{"formula": "bare (10-10) surface of GaN", "case": "band of the umbrella of CH3 bonded to N (mixed with the antisymmetric deformation of CH3 bonded to N; 7 modes per cell) at the reacting site after the step Hf(NMe2)4 → Hf(NMe2)3* + NMe2*, 1.0 nm² cell", "xc": "rev-vdW-DF2", "remark": "the product may have lower forms", "harmonic wavenumber (intensity-weighted mean) [cm-1]": 1388}
{"formula": "α-cristobalite SiO2(101) with 4.9 single silanols per nm²", "case": "band of the symmetric C-H stretch of CH2 bonded to C and Mo (one mode per cell) at the reacting site after the step O-MoCl4* + BEt3 → O-MoEtCl3* + BEt2Cl (earlier: MoCl5 binds at O-H and loses Cl as HCl), 1.6 nm² cell", "xc": "rev-vdW-DF2", "remark": "such values missed their lab check in r2SCAN+rVV10; the product may have lower forms", "harmonic wavenumber [cm-1]": 3000}
{"formula": "3C-SiC", "sg": "F-43m", "case": "Al on Si's site next to C on Si's site, 3C polytype, charge -1, Cs symmetry, local vibrational mode: the 4th highest of 4, mostly of atoms other than the defect's C, in a phonon gap", "xc": "r2SCAN", "remark": "its lab check passed, but had no case like this", "harmonic wavenumber [cm-1]": 663, "harmonic wavenumber (¹³C in place of ¹²C at the defect's C) [cm-1]": 661}
{"formula": "hydroxylated α-Al2O3(1-102) surface with 4.1 terminal and 4.1 bridging OH groups per nm²", "case": "band of the bend of OH bonded to three Al (the higher in wavenumber of 2 such; 4 modes per cell) at the reacting site before the step O-H* + HfCl4 → O-HfCl3* + HCl, 1.2 nm² cell", "xc": "rev-vdW-DF2", "remark": "such values missed their lab check in r2SCAN+rVV10", "harmonic wavenumber (intensity-weighted mean) [cm-1]": 1237}
{"formula": "hexagonal lanthanum(III) oxide", "sg": "P-3m1", "case": "N_O–Si_La pair, charge 0, at a 4-fold site of O, C1 but nearly Cs symmetry, local vibrational mode: the 2nd highest of 5", "xc": "HSE06 at r2SCAN's lattice", "remark": "its lab check passed, but had no case like this", "harmonic wavenumber [cm-1]": 802}
{"formula": "CuAu-I ordered In0.5Ga0.5As", "case": "Si_Ga–Zn_Ga pair, In and Ga in alternate (001) planes (the real alloy is mostly random), charge 0, Cs symmetry, local vibrational mode: the 3rd highest of 3", "xc": "RPBE at r2SCAN's lattice", "harmonic wavenumber (64-site cell, one k-point) [cm-1]": 348}
{"formula": "2×1-reconstructed (100) face of silicon with one hydrogen atom chemisorbed on every dimer atom", "case": "band of the C-C stretch of CH3 bonded to C (mixed with the symmetric N-C stretch of CH2 bonded to C and N; the 2nd highest in wavenumber of 3 such; one mode per cell) at the reacting site after the step Si-H* + Hf(NEt2)4 → Si-Hf(NEt2)3* + HNEt2, 1.2 nm² cell", "xc": "rev-vdW-DF2", "remark": "the product may have lower forms", "harmonic wavenumber [cm-1]": 984}
{"formula": "β-Si3N4(0001) (OH: 6.0 nm⁻², NH: 6.0 nm⁻²)", "case": "band of the O-H stretch of hydrogen-bonded OH bonded to Si (the lower in wavenumber of 2 such; one mode per cell) at the reacting site after the step O-H* + Hf(NMe2)4 → O-Hf(NMe2)3* + HNMe2, 1.5 nm² cell", "xc": "rev-vdW-DF2", "remark": "such values missed their lab check in r2SCAN+rVV10; the product may have lower forms", "harmonic wavenumber [cm-1]": 3274}